transition-state theory on r²SCAN+rVV10 (no better than guessing on published processes) gives the initial uptake of Mo(C6H6)2 with no inhibitor on clean Mo(110) vs. SiOCH modelled as methylated a-SiO2 with 2.8 Si-CH3/nm² and 1.4 OH/nm² (precursor supplied at 10 Pa) (remark: this method missed its lab check on sticking probabilities; first steps on ideal surfaces, not a film's selectivity; one patch of a glass that a learned potential made; the slab may have a lower form; this approach missed its lab check on selectivity; uptake on Mo(110) may be too high; uptake on SiOCH may be too low) a log10 of the uptake rate on Mo(110) over that on SiOCH (150 °C) of 13.5.